Calculated properties

A neutral v_{S} center (next to 1 Mn and 2 Sn) in Mn₂SnS₆ (C2/m, no. 12) (27-atom simulation cell) was studied in LDA (remark: doubtful: the moment doesn't fit the electron count, so bands are partly filled on this k-mesh), where its total spin moment per cell equals 16.71 μB and its maximum atom-resolved spin moment equals 3.099 μB. Within r2SCAN, a Cu_{Mg} center (4-fold site) in Mg₂Ge₃O₈ (P6₃mc, no. 186) (1 out of 4) is found to have a total spin moment per cell of 1 μB and a maximum atom-resolved spin moment of 0.648 μB. A Si_{P} center in CsNaCuP (P2₁/m, no. 11) (1 out of 8) was studied in LDA (remark: doubtful: the moment doesn't fit the electron count, so bands are partly filled on this k-mesh), where its total spin moment per cell equals 0.749 μB and its maximum atom-resolved spin moment equals 0.361 μB. A Sb_{Mn} center in Na₂MnGeO₄ (Pc, no. 7) (1 out of 4) was studied in r2SCAN+rVV10, where its total spin moment per cell equals 16 μB and its maximum atom-resolved spin moment equals 4.188 μB.